crystal  space group  method  result
Co1 Pd3 Sc4  P4/mmm  DFT-r2SCAN  Bader volume averaged over Sc sites 10.9 Å^3; Bader volume averaged over Co sites 21.6 Å^3; Bader volume averaged over Pd sites 24.5 Å^3
ordered RuGa0.2Al0.8  P4/mmm  DFT-r2SCAN  reflectance dip wavelength 550 nm; reflectivity at the dip wavelength 22 %